Calculated properties

We ran transition-state theory on HSE06-D3(BJ)//r2SCAN+rVV10 on bis(ethylcyclopentadienyl)ruthenium adsorbed on a full inhibitor layer of butylphosphonic acid (bound by BuPO3H2 + OH* → PC4H10O3* + H2O; 1.4 per nm²) on amorphous WO₃ with 4.1 OH/nm² (model of the native oxide on W) (at a gas pressure of 10 Pa, in a 1.46 nm² simulation cell) (remark: not checked against measurements; its electronic state is in doubt; one patch of a glass that a learned potential made; with estimated vibrations) and found that its log10 of the equilibrium fractional coverage by the intact molecule, ignoring reactions (250 °C) is -4.1.
We ran transition-state theory on r2SCAN+rVV10 on tetrakis(dimethylamido)molybdenum adsorbed on a full inhibitor layer of acetic acid (bound by AcOH → C2H3O2* + ½ H2; 7.4 per nm²), less one molecule per cell, on bare tungsten(110) (at a gas pressure of 10 Pa, in a 1.48 nm² simulation cell) (remark: not checked against measurements; with estimated vibrations) and found that its log10 of the equilibrium fractional coverage by the intact molecule, ignoring reactions (250 °C) is -11.1.
We ran transition-state theory on rev-vdW-DF2//r2SCAN+rVV10 on MoCl5 adsorbed on a full inhibitor layer of benzenethiol (bound by PhSH → C6H5* + S* + ½ H2; 2.0 per nm²), less one molecule per cell, on bare molybdenum(110) (at a gas pressure of 10 Pa, in a 1.54 nm² simulation cell) (remark: not checked against measurements; with estimated vibrations) and found that its log10 of the equilibrium fractional coverage by the intact molecule, ignoring reactions (400 °C) is 0.0.
When tetrakis(dimethylamido)zirconium adsorbed on a full inhibitor layer of aniline (bound by aniline → C6H6N* + ½ H2; 4.5 per nm²) on clean TiN(100) (at a gas pressure of 10 Pa, in a 1.78 nm² simulation cell) is calculated with transition-state theory on optB88-vdW//r2SCAN+rVV10 (remark: not checked against measurements; its electronic state is in doubt; with estimated vibrations), the log10 of the equilibrium fractional coverage by the intact molecule, ignoring reactions (250 °C) is -7.6.
When Mo(CO)6 adsorbed on a full inhibitor layer of 1,2,4-triazole (bound by triazole + OH* → C2H2N3* + H2O; 2.7 per nm²), less one molecule per cell, on amorphous Al₂O₃ with 7.2 OH/nm² (at a gas pressure of 10 Pa, in a 1.11 nm² simulation cell) is calculated with transition-state theory on rev-vdW-DF2//r2SCAN+rVV10 (remark: not checked against measurements; one patch of a glass that a learned potential made; the slab has a lower form; with estimated vibrations), the log10 of the equilibrium fractional coverage by the intact molecule, ignoring reactions (250 °C) is -8.8.
We ran transition-state theory on HSE06-D3(BJ)//r2SCAN+rVV10 on tetrakis(dimethylamido)hafnium adsorbed on a-Si₃N₄ with 4.3 F/nm² and 4.3 NH/nm² (at a gas pressure of 10 Pa, in a 1.16 nm² simulation cell) (remark: not checked against measurements; one patch of a glass that a learned potential made; the slab has a lower form) and found that its log10 of the equilibrium fractional coverage by the intact molecule, ignoring reactions (250 °C) is -4.8.
When iodoethane adsorbed on amorphous SiO₂ with 4.1 OH/nm² (at a gas pressure of 10 Pa, in a 1.45 nm² simulation cell) is calculated with transition-state theory on ωB97M-V//r2SCAN+rVV10 (remark: not checked against measurements; one patch of a glass that a learned potential made; the slab has a lower form), the log10 of the equilibrium fractional coverage by the intact molecule, ignoring reactions (250 °C) is -5.8.
We ran transition-state theory on r2SCAN+rVV10 on tetrakis(dimethylamido)hafnium adsorbed on a full inhibitor layer of 1,3-dimethylimidazol-2-ylidene (bound by IMe + H* → C5H9N2*; 0.8 per nm²) on amorphous HfO₂ with 6.7 OH/nm² (at a gas pressure of 10 Pa, in a 1.19 nm² simulation cell) (remark: not checked against measurements; crowded by its periodic images; one patch of a glass that a learned potential made; with estimated vibrations) and found that its log10 of the equilibrium fractional coverage by the intact molecule, ignoring reactions (250 °C) is -1.7.